Calculated properties

Calculations on La2Th3P5 in I4/mmm with r2SCAN meta-GGA yield a volume of 26.1 Å³/atom.
With PBE+U, we obtain for Hg2Fe3O2F7 in C2/m, monoclinic a volume of 14.5 Å³/atom.
Calculations on CuGaCr4S8 in F-43m with r2SCAN meta-GGA yield a volume of 17.6 Å³/atom.
Calculations on the lanthanum yttrium germanide La2YGe6 in Pmm2, orthorhombic with r2SCAN meta-GGA yield a density of 6.38 g/cm³, an energy above competing phases of 71 meV/atom, a cohesive energy of 4.58 eV/atom and a states at Fermi level of 0.36 per eV per atom.
Calculations on SbBr3Cl6 in C2, monoclinic with HSE06 hybrid DFT yield a calculated least direct gap of 2.53 eV.
Calculations on ScWO4 in Pnc2 with r2SCAN+U yield a density of 7.05 g/cm³ and an energy above competing phases of 23 meV/atom.
Calculations on the gold phosphide AuP in Cmcm, orthorhombic with HSE06 hybrid DFT yield a calculated band gap of 0.65 eV.
With DFT (PBE), we obtain for the hafnium vanadium oxide Hf4V2O11 in C2/m, monoclinic an energy of formation of -2.98 eV/atom.
Calculations on the potassium sodium antimonide KNa2Sb in Fm-3m, cubic with PBEsol's harmonic phonons yield a zero-point shift of the gap at a fixed lattice of -38 meV and a shift of the gap at 300 K at a fixed lattice of -74 meV.
Calculations on Na2Mn2OSe2 in I4/mmm, tetragonal with r2SCAN meta-GGA yield an energy of formation of -1.39 eV/atom.
Calculations on ScIrSn in Imm2 with DFT (PBE) yield a density of 10.27 g/cm³, an energy above competing phases of -92 meV/atom, a cohesive energy of 5.66 eV/atom and a states at Fermi level of 0.50 per eV per atom.
Calculations on the potassium lanthanum magnesium arsenide KLaMg4As4 in C2/c, monoclinic with r2SCAN meta-GGA yield an energy of formation of -1.04 eV/atom.